crystal  symmetry  case  theory  mean interatomic distance between indium and its 6 nearest neighbouring atoms [angstrom]
SnInAgAu  Pmm2, #25  1 + 1 superlattice  DFT-PBEsol  2.832